Calculated properties

Ca2Ga4Se3S5 (Pm) / DFT-PBEsol / E_f: -1.1 eV atom⁻¹